Simulation summary

Task: estimate the GGA-PBEsol result for spinel Rh2CuSe4 (-1% isotropic strain within the (110) plane) (remark: doubtful: the average over energy may be far from the value at the Fermi level itself, and can even change the other way).
Answer: density of electronic states g(E) within roughly 0.4 eV on either side of the Fermi level 0.433 states/eV per atom

Task: estimate the r²SCAN result for Ti5Hf2N7 [C2/m, No. 12] (C2/m configuration, 48% heteroatomic pairs).
Answer: density of electronic states g(E) within roughly 0.4 eV on either side of the Fermi level 0.416 states/eV per atom and energy relative to the C2/m ordering with 52% unlike pairs -1.736 meV per atom

Q: What does BLYP give for spinel Ti2MnO4 (under uniaxial strain of +1.5% in the [110] direction)?
A: The density of electronic states g(E) within roughly 0.4 eV on either side of the Fermi level is 0.558 states/eV per atom, the spin polarization ratio near the Fermi energy is -39.57 % and the maximum local spin moment is 4.057 μ_B.

Task: estimate the GGA-PBE result for Nb3Ti2HfN6 [C2/m, No. 12] (+2% axial strain along [001] at fixed cross-section).
Answer: density of electronic states g(E) within roughly 0.4 eV on either side of the Fermi level 0.432 states/eV per atom